We ran PBEsol on monoclinic ordered Mg0.25Cd0.5Zn0.25O (space group Pm, No. 6) and found that its formation energy is -1.55 eV atom⁻¹.
We ran HSE06 on a sheet of SnZnSSe (on the lattice of SnCdSSe) (remark: doubtful) and found that its ionization potential is 5.13 eV.
When orthorhombic NbSe8W3 (space group Imm2, No. 44) (uniaxial strain ε = -4.5% along [001]) is calculated with optB88-vdW (remark: doubtful), the density of electronic states g(E) within roughly 0.4 eV on either side of the Fermi level is 0.289 states/eV per atom.
When tetragonal CoMoNiSi6 (space group I4mm, No. 107) is calculated with SevenNet-l3i5 (machine-learned potential), the formation energy is -0.39 eV atom⁻¹.
When monoclinic O7ScSi2Y (space group C2, No. 5) is calculated with HSEsol, the calculated VBM–CBM gap is 6.70 eV.
We ran r2SCAN on rhombohedral ordered Hg0.5Zn0.5Se0.5Te0.5 (space group R3m, No. 160) (-1% (10-10) biaxial strain) and found that its strain energy Es is 1.593 meV atom⁻¹ and its average in-plane stress (tensile positive) is -0.838 GPa.
We ran PBEsol on tetragonal BaIrO4Sr (space group I4mm, No. 107) (remark: doubtful) and found that its net magnetic moment μ is 0.03 Bohr magnetons per atom.
When Sn2Pb3Si3 (space group R3m) is calculated with SCAN, the atomic volume is 31.3 Å3/atom.